Computed values

According to r²SCAN, kieserite-type MgSeO₄·H₂O has a V/N of 11 Å³ per atom. At the r²SCAN level, OSSrZn (space group P6₃mc) shows a net magnetization of 0.0 μ_B/atom. According to r²SCAN+rVV10, intermetallic Y₂IrAu₂ (space group I4/mmm) has a net magnetization of 0.0 μ_B/atom. At the GGA-PBEsol level, Li2RuGe (space group F-43m) shows a heat of formation of -0.3 eV/atom. According to r²SCAN, GeNV₃ (space group Cmcm) has a V/N of 12 Å³ per atom. According to r²SCAN, YAgTe2 (space group P-421m) has a density of 6.27 g/cm^3, an E_compound − E_competing phases of 4 meV/atom and an E_coh per atom of 3.98 eV/atom. Experimentally, it has a density of 6.45 g/cm³ (tetragonal, AgGdTe2 type, X-ray). At the r²SCAN, with faces that a learned potential relaxed and DFT didn't level, Y₂Ni₂I (yttrium nickel iodide) (space group P6₃/mmc) shows a formation energy of a 5 nm nanoparticle from MLIP-relaxed slabs (no DFT relaxation) of -0.554 eV/atom. At the r²SCAN level, H₂KO₄V (space group P2₁) shows a net magnetization of 0.0 μ_B/atom. At the r²SCAN+rVV10 level, Sr5ZrTi4O15 (space group R-3m) shows a net magnetization of 0.0 μ_B/atom. According to r²SCAN, Cd₂H₂O₆S (space group C2/c) has a density of 4.52 g/cm^3, an E_compound − E_competing phases of -32 meV/atom and an E_coh per atom of 3.83 eV/atom. Experimentally, it has a density of 4.56 g/cm³ (β). According to r²SCAN+rVV10, intermetallic Ba₂Bi (space group I4/mmm) has a density of 6.04 g/cm^3, an E_compound − E_competing phases of 20 meV/atom, an E_coh per atom of 3.34 eV/atom and a D(EF) of 0.41 per eV per atom. According to HSE, In₂Se₃Si (space group P1̄) has a computed band-gap energy of 0.9 eV. According to r²SCAN+rVV10, the (105) surface of Ce2BiN2 (space group I4/mmm) has a surface energy γ of 1.1 J m⁻². According to our DFT code (r²SCAN), 10^17.4 cm⁻³ Na-doped SnO from growth at 610 °C and anion share 1 (remark: an upper limit) has a log₁₀(compensating charge density/cm⁻³) of 12. According to GGA-PBE, the (021) surface of SrNiSn2 (space group Cmcm) (no spin) has a workfunction of 2.9 eV. According to r²SCAN, CsNb₂S₄ (cesium niobium sulfide) (space group Pmm2) has a net magnetization of 0.0 μ_B/atom. According to r²SCAN, ReIrSi₃ (rhenium iridium silicide) (space group P4̄c2) has a density of 10.68 g/cm^3 and an E_coh per atom of 6.18 eV/atom. At the r²SCAN+rVV10 level, YGaBr (yttrium gallium bromide) (space group P3̄m1) shows a net magnetization of 0.0 μ_B/atom. According to vdW-DF3-opt2, HgAl₂Te₄ (mercury aluminum telluride) (space group I4̄) has a V/N of 32 Å³ per atom. According to r²SCAN, PrRu₂P₂ (praseodymium ruthenium phosphide) (space group I4/mmm) has a heat of formation of -1.1 eV/atom. According to r²SCAN+rVV10, intermetallic YbMgNi₄ (space group F4̄3m) has a V/N of 14 Å³ per atom. At the r²SCAN+rVV10 level, Ca₄Rh₃H₁₂ (calcium rhodium hydride) (space group Im3̄m) shows a V/N of 10 Å³ per atom. At the r²SCAN+rVV10 level, the (100) facet of Y₄CuSe₃ (yttrium copper selenide) (space group I4/mmm) shows a workfunction of 3.1 eV. According to our DFT code (PBEsol), HfO2: the (−111) surface of monoclinic HfO2 with 1 Cl, 1 O and 3 H added, structure a505e9 has an E_rel (start = 0) of 0.17 eV. At the optB86b-vdW level, BrCY (space group C2/m) shows a V/N of 21 Å³ per atom. At the r²SCAN+rVV10 level, NiAs-type PtSb (space group P6₃/mmc) shows a density of 12.74 g/cm^3, an E_compound − E_competing phases of 12 meV/atom, an E_coh per atom of 4.88 eV/atom and a D(EF) of 0.44 per eV per atom. At the r²SCAN level, the (101̄2) facet of AcMgSi (actinium magnesium silicide) (space group P6₃/mmc) shows a workfunction of 3.3 eV. According to r²SCAN, the (111) surface of IrCu7 (space group Fm-3m) has a r2SCAN molecular adsorption energy of CH₄ of -0.12 eV and a dissociative chemisorption energy of CH₄ with fragments on neighbouring sites at the r²SCAN level of -0.09 eV. At the r²SCAN+rVV10 level, La2Pt2H (space group Amm2) shows a computed band-gap energy of 0.0 eV. According to HSE, Tl2Tc3Se6 (space group C2/c) has a computed band-gap energy of 1.4 eV. At the VASP (PBEsol with hybrid band edges) level, 10^18.5 cm⁻³ Ag-doped SnSe from growth at 360 °C and anion share 1 (remark: in holes, at the solubility limit) shows a base-10 logarithm of the doping limit per cm³ of 18.55. At the r²SCAN level, Na₃O₄P (space group P4̄3n) shows a V/N of 13 Å³ per atom.